Compound; Space group; Case; Method; Result; lab value
diamond (C); -; at 12 GPa; GW (G₀W₀@PBE); calculated lowest direct bandgap 7.438 eV; C (diamond, Fd-3m) at ambient pressure: smallest direct gap = 7.3 eV (Γ25'v to Γ15c)
ordered Sc0.25Ga0.5Al0.25N; Pm, No. 6; -; PBE; "ρ_calc 4.566 g/cm^3; mean NN distance 1.948 Å; lattice parameter a 5.195 Å; b-axis length 3.268 Å; unit cell dimension c 5.728 Å; β (conventional cell) 90.33 deg"; -